Formula, Symmetry, Case, Functional, Remark, Result
Ti5Pd, P4/mmm, -, BEEF-vdW, -, atomic volume 16.8 Å^3/atom
Cu2CdGeS2Te2, C2, -, MACE-MPA-0 (machine-learned potential), -, bulk elastic modulus 49 GPa
Cs₂NiF₅, P4/mmm, -, r²SCAN+rVV10, -, largest local spin magnetic moment μ_spin 0.835 μ_B
MgBi2O6, C2/m, -, HLE16, -, electron effective mass 0.45 mₑ
Cd₄SSeTe₂, I-42m, -, r²SCAN, -, minimum optical phonon frequency ω_min at the Γ point (imaginary modes negative) 40.33 cm^-1; average lattice thermal conductivity at 300 K 4.231 W m⁻¹ K⁻¹; in-plane (⊥ c) lattice thermal conductivity at 300 K 4.471 W m⁻¹ K⁻¹; κ_L along the c axis at 300 K 3.752 W m⁻¹ K⁻¹; directionally averaged lattice thermal conductivity at 300 K without isotope scattering 4.283 W m⁻¹ K⁻¹
MgAs2, I4122, at 4 GPa, mBEEF, -, calculated direct band gap 1.498 eV
RbAlMo₂O₈ (rubidium aluminum molybdate), P-3m1, -, HSE, -, calculated direct band gap 5.427 eV
La2Ru2GeSi, P4mm, -, PET-MAD-S 1.6 (machine-learned potential), without LO-TO splitting, top zone-centre optical mode 300 cm^-1